Calculated properties

When Au4InAg (R3) (+2% biaxial strain in the (0001) plane) is calculated with PBEsol, the density of states N(E) averaged over approximately E_F ± 0.2 eV is 0.325 states/eV per atom and the average of the two in-plane principal stresses (tension taken as positive) is 2.948 GPa.
When WMo2 (Fmmm) is calculated with PBEsol, the density of states N(E) averaged over approximately E_F ± 0.2 eV is 0.571 states/eV per atom and the Fermi velocity averaged over the Fermi surface is 7.346 10⁵ m/s.
We ran r²SCAN on Bi3AsSe2S (Cm) (at 8 GPa) and found that its density of states N(E) averaged over approximately E_F ± 0.2 eV is 0.456 states/eV per atom.
When rocksalt InN (Fm-3m) is calculated with PBEsol+SOC (remark: doubtful), the density of states N(E) averaged over approximately E_F ± 0.2 eV is 0.021 states/eV per atom.
When Hf2Si (R-3m) (on the lattice of Ti2Si) is calculated with rev-vdW-DF2, the density of states N(E) averaged over approximately E_F ± 0.2 eV is 0.290 states/eV per atom, the G_H is 35.21 GPa, the VRH Young's modulus is 99.82 GPa, the elastic stiffness constant C11 is 207.6 GPa, the elastic stiffness constant C12 is 198.6 GPa and the elastic stiffness constant C13 is 191.1 GPa.
We ran rev-vdW-DF2 on Re2N3F3 (C2) (under uniaxial strain of -0.75% in the [001] direction) (remark: doubtful) and found that its density of states N(E) averaged over approximately E_F ± 0.2 eV is 0.123 states/eV per atom.
We ran LDA on RuPt (P4/mmm) (+1.6% biaxial strain in the (001) plane) and found that its density of states N(E) averaged over approximately E_F ± 0.2 eV is 1.326 states/eV per atom, its Fermi velocity averaged over the Fermi surface is 4.851 10⁵ m/s and its average of the two in-plane principal stresses (tension taken as positive) is 7.017 GPa.
We ran PBEsol on CuPt-ordered In2SbAs (R3m) (+2.4% biaxial strain in the (0001) plane, other dimensions held) (remark: doubtful) and found that its density of states N(E) averaged over approximately E_F ± 0.2 eV is 0.047 states/eV per atom and its strain energy is 12.08 meV atom⁻¹.